Calculated properties

Calculations on Zn2P2Se6 (C2/m) with r²SCAN+rVV10 yield a χ (monolayer) of 3.90 eV, a monolayer thickness t (top to bottom atomic plane) of 3.35 angstrom, a relaxation strain of the exfoliated layer of 0.0 %, a bulk layer spacing d of 6.74 angstrom and a shortest interlayer contact distance d$_{min}$ of 3.96 angstrom. With r²SCAN+rVV10, we obtain for Bi$_2$GeSe$_4$ (R$\bar{3}$m, No. 166) a χ (monolayer) of 4.83 eV, a monolayer thickness t (top to bottom atomic plane) of 10.26 angstrom, a relaxation strain of the exfoliated layer of -0.3 %, a bulk layer spacing d of 13.04 angstrom and a shortest interlayer contact distance d$_{min}$ of 3.67 angstrom. With r²SCAN+rVV10, we obtain for C$_{32}$H$_{28}$CaO$_{14}$PbS$_4$ (C2/m, No. 12) a χ (monolayer) of 4.45 eV, a monolayer thickness t (top to bottom atomic plane) of 14.50 angstrom, a bulk layer spacing d of 11.68 angstrom and a shortest interlayer contact distance d$_{min}$ of 2.20 angstrom. Calculations on CsBi$_2$CuBr$_8$ (P$\bar{1}$, No. 2) with r²SCAN+rVV10 yield a χ (monolayer) of 4.36 eV, a monolayer thickness t (top to bottom atomic plane) of 4.26 angstrom, a bulk layer spacing d of 6.14 angstrom and a shortest interlayer contact distance d$_{min}$ of 3.74 angstrom. With r²SCAN+rVV10, we obtain for InGeTe (R$\bar{3}$m, No. 166) a χ (monolayer) of 4.93 eV, a monolayer thickness t (top to bottom atomic plane) of 8.89 angstrom, a relaxation strain of the exfoliated layer of 0.0 %, a bulk layer spacing d of 12.30 angstrom and a shortest interlayer contact distance d$_{min}$ of 4.17 angstrom. Calculations on NbSe$_2$ (P$\bar{6}$m2, No. 187) with r²SCAN+rVV10 yield a χ (monolayer) of 5.52 eV, a net magnetic moment of the monolayer of 1 μB per formula unit, a monolayer thickness t (top to bottom atomic plane) of 3.35 angstrom, a relaxation strain of the exfoliated layer of 0.0 %, a bulk layer spacing d of 7.04 angstrom and a shortest interlayer contact distance d$_{min}$ of 3.70 angstrom. With r²SCAN+rVV10, we obtain for Mg$_2$In$_2$Te$_5$ (P$\bar{3}$m1, No. 164) a χ (monolayer) of 3.80 eV, a monolayer thickness t (top to bottom atomic plane) of 14.40 angstrom, a relaxation strain of the exfoliated layer of 0.0 %, a bulk layer spacing d of 17.79 angstrom and a shortest interlayer contact distance d$_{min}$ of 4.21 angstrom. Calculations on Sr$_3$Bi$_2$Te$_2$S$_4$ (R$\bar{3}$m, No. 166) with r²SCAN+rVV10 yield a χ (monolayer) of 4.07 eV, a monolayer thickness t (top to bottom atomic plane) of 17.44 angstrom, a relaxation strain of the exfoliated layer of 0.0 %, a bulk layer spacing d of 20.62 angstrom and a shortest interlayer contact distance d$_{min}$ of 4.02 angstrom. With r²SCAN+rVV10, we obtain for Zn$_3$(AsO$_4$)$_2$·8H$_2$O (C2/m, No. 12) a χ (monolayer) of 2.39 eV, a monolayer thickness t (top to bottom atomic plane) of 6.60 angstrom, a bulk layer spacing d of 6.53 angstrom and a shortest interlayer contact distance d$_{min}$ of 1.81 angstrom. Calculations on Hf$_3$ZrSe$_8$ (R$\bar{3}$m, No. 166) with r²SCAN+rVV10 yield a χ (monolayer) of 5.04 eV, a monolayer thickness t (top to bottom atomic plane) of 3.12 angstrom, a relaxation strain of the exfoliated layer of 0.0 %, a bulk layer spacing d of 6.36 angstrom and a shortest interlayer contact distance d$_{min}$ of 3.89 angstrom. Calculations on Li2UI6 (P-31c) with r²SCAN+rVV10 yield a χ (monolayer) of 5.15 eV, a net magnetic moment of the monolayer of 2 μB per formula unit, a monolayer thickness t (top to bottom atomic plane) of 3.48 angstrom, a bulk layer spacing d of 6.91 angstrom and a shortest interlayer contact distance d$_{min}$ of 4.22 angstrom. With r²SCAN+U+rVV10, we obtain for CoRe$_2$O$_8$ (P$\bar{3}$m1, No. 164) a χ (monolayer) of 4.84 eV, a net magnetic moment of the monolayer of 3 μB per formula unit, a monolayer thickness t (top to bottom atomic plane) of 6.86 angstrom, a relaxation strain of the exfoliated layer of 0.2 %, a bulk layer spacing d of 5.90 angstrom and a shortest interlayer contact distance d$_{min}$ of 3.16 angstrom. Calculations on Cu$_2$TiF$_8$ (C2/m, No. 12) with r²SCAN+rVV10 yield a χ (monolayer) of 6.30 eV, a monolayer thickness t (top to bottom atomic plane) of 2.50 angstrom, a bulk layer spacing d of 3.54 angstrom and a shortest interlayer contact distance d$_{min}$ of 2.51 angstrom. With r²SCAN+rVV10, we obtain for TiSiTe3 (R-3) a χ (monolayer) of 4.71 eV, a monolayer thickness t (top to bottom atomic plane) of 3.64 angstrom, a relaxation strain of the exfoliated layer of -0.2 %, a bulk layer spacing d of 7.03 angstrom and a shortest interlayer contact distance d$_{min}$ of 4.07 angstrom. Calculations on HgIn$_2$Se$_3$ (C2/m, No. 12) with r²SCAN+rVV10 yield a χ (monolayer) of 3.85 eV, a monolayer thickness t (top to bottom atomic plane) of 6.10 angstrom, a bulk layer spacing d of 8.86 angstrom and a shortest interlayer contact distance d$_{min}$ of 3.72 angstrom. Calculations on ThSe$_2$Cl$_2$ (C2/m, No. 12) with r²SCAN+rVV10 yield a χ (monolayer) of 3.97 eV, a monolayer thickness t (top to bottom atomic plane) of 4.47 angstrom, a bulk layer spacing d of 6.36 angstrom and a shortest interlayer contact distance d$_{min}$ of 3.35 angstrom. With r²SCAN+rVV10, we obtain for Mg(BF4)2 (C2/m) a χ (monolayer) of 1.75 eV, a monolayer thickness t (top to bottom atomic plane) of 5.43 angstrom, a bulk layer spacing d of 5.43 angstrom and a shortest interlayer contact distance d$_{min}$ of 2.83 angstrom. Calculations on Ba$_2$SeBr$_2$ (R$\bar{3}$m, No. 166) with r²SCAN+rVV10 yield a χ (monolayer) of 3.29 eV, a monolayer thickness t (top to bottom atomic plane) of 6.98 angstrom, a relaxation strain of the exfoliated layer of -0.3 %, a bulk layer spacing d of 9.82 angstrom and a shortest interlayer contact distance d$_{min}$ of 4.00 angstrom. With r²SCAN+rVV10, we obtain for ThS$_2$Br$_2$ (P$\bar{1}$, No. 2) a χ (monolayer) of 3.76 eV, a monolayer thickness t (top to bottom atomic plane) of 4.15 angstrom, a bulk layer spacing d of 6.53 angstrom and a shortest interlayer contact distance d$_{min}$ of 3.56 angstrom. With r²SCAN+rVV10, we obtain for UZr$_2$S$_6$ (P$\bar{3}$1m, No. 162) a χ (monolayer) of 5.14 eV, a monolayer thickness t (top to bottom atomic plane) of 2.84 angstrom, a relaxation strain of the exfoliated layer of 0.0 %, a bulk layer spacing d of 5.83 angstrom and a shortest interlayer contact distance d$_{min}$ of 3.61 angstrom. With r²SCAN+rVV10, we obtain for CmOI (P4/nmm) a χ (monolayer) of 3.11 eV, a monolayer thickness t (top to bottom atomic plane) of 6.07 angstrom, a relaxation strain of the exfoliated layer of 0.0 %, a bulk layer spacing d of 9.19 angstrom and a shortest interlayer contact distance d$_{min}$ of 4.24 angstrom. Calculations on AgBi$_2$F$_{12}$ (P$\bar{1}$, No. 2) with r²SCAN+rVV10 yield a χ (monolayer) of 8.75 eV, a monolayer thickness t (top to bottom atomic plane) of 7.91 angstrom, a bulk layer spacing d of 8.42 angstrom and a shortest interlayer contact distance d$_{min}$ of 2.80 angstrom. With r²SCAN+rVV10, we obtain for SrCaI$_2$Br$_2$ (C2/m, No. 12) a χ (monolayer) of 2.47 eV, a monolayer thickness t (top to bottom atomic plane) of 3.70 angstrom, a bulk layer spacing d of 6.71 angstrom and a shortest interlayer contact distance d$_{min}$ of 4.12 angstrom. With r²SCAN+rVV10, we obtain for Sc$_2$Te$_3$ (R$\bar{3}$m, No. 166) a χ (monolayer) of 4.78 eV, a monolayer thickness t (top to bottom atomic plane) of 6.87 angstrom, a relaxation strain of the exfoliated layer of 0.0 %, a bulk layer spacing d of 10.18 angstrom and a shortest interlayer contact distance d$_{min}$ of 4.08 angstrom.